Calculations on CuIrO4 (space group Cmmm) with DFT-r2SCAN yield a first-step weight loss due to O2 release of 1.7 %. With DFT-r2SCAN, we obtain for Fe at an interstitial site (Fe_i) in Hf5Zr2N2 (space group C2/m) an Eb of one added Fe atom of -1.11 eV, a ΔV on adding one Fe atom of 15.0 Å^3 and a change in total magnetization of the cell upon insertion of one Fe atom of 0.00 Bohr magnetons. Calculations on Ag2SnSe2S (space group Cmc21) with HSE06+D3 yield a theoretical minimum vertical gap between the valence and conduction bands of 0.98 eV, a theoretical fundamental gap including spin–orbit effects of 0.89 eV, a crystal density of 5.71 g/cm³ and an energy relative to competing phases of 49 meV per atom. Calculations on Cd2Si2AsP3 (space group C2) with DFT-r2SCAN yield a theoretical minimum vertical gap between the valence and conduction bands of 1.53 eV. With r2SCAN+U, we obtain for Sr7Cu8CoO16 (space group P1) a heat of formation of -1.8 eV/atom. With r2SCAN+rVV10, we obtain for the (0001) surface of Ga2Se3 (gallium(III) selenide) (space group P-3m1) a WF of 6.1 eV. Calculations on MgZrN2 (space group I41/amd) (gap: HSE06, wavelength: 589, thickness: 500) with r2SCAN with spin-orbit coupling, by independent particles and with the shift to HSE06's gap, where absorption reaches 1 per μm (remark: 1.02 eV above the gap) yield a photon energy at which the absorption coefficient reaches 1 μm⁻¹ with spin-orbit coupling of 2.57 eV. Calculations on MgZn2S3(110) (space group Cmc21) with r2SCAN+rVV10 yield an E_surf of 0.7 J/m2.